{"formula": "WAg", "sg": "Cmmm", "xc": "WC", "density of electronic states g(E) within roughly 0.2 eV on either side of the Fermi level [states/eV per atom]": 0.654, "mean Fermi speed [10⁵ m/s]": 5.616}
{"formula": "PdCo2", "sg": "#139", "xc": "LDA", "density of electronic states g(E) within roughly 0.2 eV on either side of the Fermi level [states/eV per atom]": 0.927, "mean Fermi speed [10⁵ m/s]": 3.590, "spin polarization around the Fermi energy [%]": -62.97, "highest spin magnetic moment among all atomic sites [μ_B]": 1.808}
{"formula": "ordered Ga1.5Al0.5NP", "sg": "#8", "case": "-0.8% uniaxial strain along [010]", "xc": "LDA", "density of electronic states g(E) within roughly 0.2 eV on either side of the Fermi level [states/eV per atom]": 0.038, "strain energy [meV/atom]": 0.615, "σ (uniaxial, tension positive) [GPa]": -1.457}
{"formula": "WPbSe4", "sg": "#10", "case": "on the lattice of SnWSe4", "xc": "r2SCAN+rVV10", "density of electronic states g(E) within roughly 0.2 eV on either side of the Fermi level [states/eV per atom]": 0.303}
{"formula": "Ga3As2Sb", "sg": "#156", "case": "on the lattice of In3As2Sb", "xc": "PBEsol+D3(BJ)", "remark": "doubtful", "density of electronic states g(E) within roughly 0.2 eV on either side of the Fermi level [states/eV per atom]": 0.064}
{"formula": "ordered TiSi0.5Ge0.5", "sg": "#47", "case": "at 5 GPa", "xc": "optB88-vdW", "density of electronic states g(E) within roughly 0.2 eV on either side of the Fermi level [states/eV per atom]": 0.583}
{"formula": "TiPdSi2", "sg": "Pmc21", "case": "+1% biaxial strain in the (100) plane, other dimensions held", "xc": "r2SCAN", "density of electronic states g(E) within roughly 0.2 eV on either side of the Fermi level [states/eV per atom]": 0.378}
{"formula": "SnCuAg2", "sg": "#11", "case": "-2.25% biaxial strain in the (010) plane", "xc": "PBEsol", "density of electronic states g(E) within roughly 0.2 eV on either side of the Fermi level [states/eV per atom]": 0.251, "strain energy [meV/atom]": 7.732, "mean in-plane normal stress in the tension-positive convention [GPa]": -3.131}
{"formula": "NiAs-type MoN", "sg": "#194", "case": "+1% biaxial strain in the (0001) plane, other dimensions held", "xc": "LDA", "density of electronic states g(E) within roughly 0.2 eV on either side of the Fermi level [states/eV per atom]": 0.466, "mean Fermi speed [10⁵ m/s]": 6.916}
{"formula": "rock-salt InN", "sg": "Fm-3m", "xc": "rev-vdW-DF2", "density of electronic states g(E) within roughly 0.2 eV on either side of the Fermi level [states/eV per atom]": 0.027, "G_H [GPa]": 98.47, "Hill-averaged Young's modulus [GPa]": 245.5, "ΔE relative to the WZ phase [meV/atom]": 176.1, "Poisson's ratio (Hill)": 0.246, "polycrystalline longitudinal sound velocity [km/s]": 5.985}
{"formula": "AgTi", "sg": "#221", "xc": "PBEsol", "density of electronic states g(E) within roughly 0.2 eV on either side of the Fermi level [states/eV per atom]": 0.938, "mean Fermi speed [10⁵ m/s]": 2.833, "spin polarization around the Fermi energy [%]": -2.93, "highest spin magnetic moment among all atomic sites [μ_B]": 0.666}
{"formula": "Yb", "sg": "#225", "xc": "PBE", "remark": "doubtful", "density of electronic states g(E) within roughly 0.2 eV on either side of the Fermi level [states/eV per atom]": 2.578, "mean Fermi speed [10⁵ m/s]": 1.178, "energy relative to bcc [meV/atom]": 17.40}
{"formula": "ordered W0.5Mo0.5Si2", "sg": "#12", "xc": "LDA (VWN)", "density of electronic states g(E) within roughly 0.2 eV on either side of the Fermi level [states/eV per atom]": 0.086}
{"formula": "NbSi4C3Ge2", "sg": "#156", "xc": "r2SCAN", "density of electronic states g(E) within roughly 0.2 eV on either side of the Fermi level [states/eV per atom]": 0.343}
{"formula": "Sn2Au2AgIn", "sg": "#71", "case": "on the lattice of InCuAu2Sn2", "xc": "LDA", "density of electronic states g(E) within roughly 0.2 eV on either side of the Fermi level [states/eV per atom]": 0.373}
{"formula": "MoNb2ZrN4", "sg": "#10", "case": "on the lattice of TiNb2MoN4", "xc": "LAK", "density of electronic states g(E) within roughly 0.2 eV on either side of the Fermi level [states/eV per atom]": 0.251}
{"formula": "Cu3Ni2", "sg": "#12", "case": "-1% biaxial strain in the (001) plane", "xc": "PBEsol", "remark": "doubtful", "density of electronic states g(E) within roughly 0.2 eV on either side of the Fermi level [states/eV per atom]": 0.749}
{"formula": "AlTi", "sg": "#10", "case": "+4.5% shear strain between [001] and [010]", "xc": "PBEsol", "density of electronic states g(E) within roughly 0.2 eV on either side of the Fermi level [states/eV per atom]": 0.720, "strain energy [meV/atom]": 9.724, "shear stress [GPa]": 4.286}
{"formula": "Zn2MnLa", "sg": "#123", "case": "-2.25% biaxial strain in the (001) plane, other dimensions held", "xc": "r2SCAN", "density of electronic states g(E) within roughly 0.2 eV on either side of the Fermi level [states/eV per atom]": 0.640, "mean Fermi speed [10⁵ m/s]": 4.580, "spin polarization around the Fermi energy [%]": -2.26, "highest spin magnetic moment among all atomic sites [μ_B]": 3.690}
{"formula": "SnWS4", "sg": "#156", "case": "on the lattice of WSnSe4", "xc": "rSCAN", "density of electronic states g(E) within roughly 0.2 eV on either side of the Fermi level [states/eV per atom]": 0.296}
{"formula": "Ni3Y2SbCl", "sg": "#160", "xc": "MS2", "density of electronic states g(E) within roughly 0.2 eV on either side of the Fermi level [states/eV per atom]": 0.636}
{"formula": "TaTiSiGe", "sg": "#25", "case": "-0.8% biaxial strain in the (010) plane", "xc": "PBEsol", "density of electronic states g(E) within roughly 0.2 eV on either side of the Fermi level [states/eV per atom]": 0.482, "strain energy [meV/atom]": 1.171, "mean in-plane normal stress in the tension-positive convention [GPa]": -1.606}
{"formula": "Fe", "sg": "#229", "experiment": "ordered moment 2.18 μB (for Fe, net of 3d and 4s parts, neutron diffraction)", "xc": "PBEsol", "density of electronic states g(E) within roughly 0.2 eV on either side of the Fermi level [states/eV per atom]": 0.912, "mean Fermi speed [10⁵ m/s]": 4.139, "spin polarization around the Fermi energy [%]": 47.35, "highest spin magnetic moment among all atomic sites [μ_B]": 2.183}
{"formula": "W4MoN5", "sg": "P-6m2", "case": "-0.8% biaxial strain in the (0001) plane", "xc": "PBEsol", "remark": "doubtful", "density of electronic states g(E) within roughly 0.2 eV on either side of the Fermi level [states/eV per atom]": 0.552, "strain energy [meV/atom]": 2.852}
{"formula": "ZrN", "sg": "#225", "case": "on the lattice of TiN", "experiment": "unstrained ZrN (fcc, Fm-3m): Young's modulus 510 GPa; unstrained ZrN (rock salt, Fm-3m): shear modulus 153 GPa (average shear modulus)", "xc": "PBEsol", "density of electronic states g(E) within roughly 0.2 eV on either side of the Fermi level [states/eV per atom]": 0.255, "mean Fermi speed [10⁵ m/s]": 12.35, "G_H [GPa]": 257.5, "Hill-averaged Young's modulus [GPa]": 685.1, "c11 [GPa]": 1521, "c12 [GPa]": 249.6}
{"formula": "ordered Mg0.5Hg0.25Zn0.25O", "sg": "#123", "case": "+1.5% biaxial strain in the (100) plane", "xc": "r2SCAN", "density of electronic states g(E) within roughly 0.2 eV on either side of the Fermi level [states/eV per atom]": 0.070, "strain energy [meV/atom]": 2.062, "mean in-plane normal stress in the tension-positive convention [GPa]": 2.301}
{"formula": "Co3Cu5", "sg": "#187", "xc": "r2SCAN", "density of electronic states g(E) within roughly 0.2 eV on either side of the Fermi level [states/eV per atom]": 0.722, "spin polarization around the Fermi energy [%]": -60.22, "highest spin magnetic moment among all atomic sites [μ_B]": 1.888}
{"formula": "AlRu2Nb", "sg": "#123", "xc": "r2SCAN", "density of electronic states g(E) within roughly 0.2 eV on either side of the Fermi level [states/eV per atom]": 0.281, "mean Fermi speed [10⁵ m/s]": 4.672}
{"formula": "ReMoSe4", "case": "two-dimensional structure, +2.25% uniaxial strain along a shortest lattice vector, other dimensions held", "xc": "optB88-vdW", "density of electronic states g(E) within roughly 0.2 eV on either side of the Fermi level [states/eV per atom]": 0.574}
{"formula": "Ni2FeBe", "sg": "#123", "case": "+1.5% biaxial strain in the (001) plane", "xc": "optB88-vdW", "density of electronic states g(E) within roughly 0.2 eV on either side of the Fermi level [states/eV per atom]": 0.548, "spin polarization around the Fermi energy [%]": -23.40, "highest spin magnetic moment among all atomic sites [μ_B]": 2.674}
{"formula": "NbCo", "sg": "Pm-3m", "xc": "PBE", "density of electronic states g(E) within roughly 0.2 eV on either side of the Fermi level [states/eV per atom]": 0.669, "mean Fermi speed [10⁵ m/s]": 3.923, "spin polarization around the Fermi energy [%]": 23.43, "highest spin magnetic moment among all atomic sites [μ_B]": 1.455}
{"formula": "MgCNi3", "sg": "Pm-3m", "xc": "PBE", "density of electronic states g(E) within roughly 0.2 eV on either side of the Fermi level [states/eV per atom]": 0.886}